{"formula": "YSc2InN4", "sg": "R3m", "xc": "PBEsol", "remark": "doubtful", "reciprocal of the direction-averaged inverse hole effective mass [m_e]": 0.402}
{"formula": "monoclinic Y2ScAlO6", "sg": "C2/m", "xc": "r2SCAN+D3(BJ)-ATM", "reciprocal of the direction-averaged inverse hole effective mass [m_e]": 1.075, "highest Gamma-point phonon wavenumber of the calculated cell [cm⁻¹]": 746.3}
{"formula": "rhombohedral Na2SiSO6", "sg": "R3", "xc": "r2SCAN+D3(BJ)", "remark": "doubtful", "reciprocal of the direction-averaged inverse hole effective mass [m_e]": 6.606}
{"formula": "tetragonal LaBiO2Te", "sg": "I4mm", "xc": "SCAN+rVV10", "reciprocal of the direction-averaged inverse hole effective mass [m_e]": 0.540}
{"formula": "K3AuSeS", "sg": "R3c", "xc": "SOGGA11", "remark": "doubtful", "reciprocal of the direction-averaged inverse hole effective mass [m_e]": 5.410}
{"formula": "monoclinic GaAlB2N4", "sg": "Pm", "xc": "MS-PBEl", "reciprocal of the direction-averaged inverse hole effective mass [m_e]": 0.730}
{"formula": "monoclinic Ag4Cd2Si2SeS7", "sg": "Pm", "xc": "r²SCAN", "reciprocal of the direction-averaged inverse hole effective mass [m_e]": 0.790, "highest Gamma-point phonon wavenumber of the calculated cell [cm⁻¹]": 510.8, "ΔE_mix vs. Pmn21 Ag2CdSiS4 and Pmn21 Ag2CdSiSe4 [meV atom⁻¹]": 3.142}
{"formula": "tetragonal MgLi4P2", "sg": "P42/mnm", "xc": "PBEsol", "reciprocal of the direction-averaged inverse hole effective mass [m_e]": 0.417}
{"formula": "tetragonal AuCl", "sg": "I41/amd", "xc": "GLLB-SC", "reciprocal of the direction-averaged inverse hole effective mass [m_e]": 0.593}
{"formula": "Cd4BeSeTe4", "sg": "I-4m2", "xc": "r²SCAN", "reciprocal of the direction-averaged inverse hole effective mass [m_e]": 0.249}
{"formula": "monoclinic Cs2GaScO4", "sg": "P2/m", "xc": "PBEsol", "reciprocal of the direction-averaged inverse hole effective mass [m_e]": 0.856, "Voigt–Reuss–Hill shear modulus [GPa]": 48.49, "Hill Young's modulus EH [GPa]": 126.0, "VRH Poisson's ratio": 0.299, "polycrystalline longitudinal sound velocity [km s⁻¹]": 5.264}
{"formula": "trigonal BaSr2As2", "sg": "P-3m1", "xc": "r²SCAN", "remark": "doubtful", "reciprocal of the direction-averaged inverse hole effective mass [m_e]": 1.320}